Computed values

Q: What does GFN1-xTB (tight binding) give for monoclinic Ge18SnSi [Cm]?
A: The polycrystalline longitudinal sound velocity is 4.758 km/s, the transverse elastic wave velocity in the polycrystal is 2.533 km/s and the Debye temperature derived from elastic moduli is 289.7 K.

Task: estimate the DFT-PBE result for the (11-20) facet of rhombohedral RhCo [R-3m] (film thickness 7.8 Å).
Answer: net spin moment 1.14 Bohr magnetons per atom